When H interstitial in amorphous In-Ga-Zn-O (In:Ga:Zn = 3:1:1) (sample-averaged, E_F = CBM, ½H2 reference) is calculated with HISS (remark: a learned potential made the glass; the activation energy is too high, to judge by measurements), the E_form,min + E_mig (long-range), charge +1 is 0.33 eV.
We ran HSE06 on a near-interfacial V_Ge center in an Al2O3-on-Ge(001) stack (4-fold Ge-coordinated site in Ge, 4.7 Å away from interface 1, where the upper Ge(001) face meets Al2O3) (remark: one site in one model; this method missed its lab check) and found that its isotropic Ge-73 hyperfine coupling constant of the atom with the largest spin density, charge state -1 is -123.4 MHz.
When the reaction Ti(CH3)Cl3* → Ti(CH3)Cl2* + Cl* on Al-terminated Al3Ti(110) precovered with 3.6 CH3CH(CH2)CH3 per nm² (1.4 nm² cell) is calculated with r²SCAN+rVV10//rev-vdW-DF2 (remark: the same calculation in rev-vdW-DF2 missed its lab check on clean surfaces' barriers; the barrier may be too high, as the path starts above the reactants' lowest state; DFT didn't follow the whole path), the E_a from the adsorbed reactant is 1.01 eV and the E_TS relative to the gas-phase reactant is 0.46 eV.
We ran optB86b-vdW on r²SCAN geometries on Pt interstitial migration in dinickel silicide (space group No. 62) (c > a > b) (remark: not checked against measurements; the whole cell distorts, so it may depend on the cell's size) and found that its migration barrier E_m (∥ [010]) is 1.31 eV, its migration barrier within the (100) plane is 1.31 eV, its barrier to long-range 3D migration is 1.46 eV and its highest saddle-point energy along the Pt diffusion path relative to bulk Pt is 4.19 eV.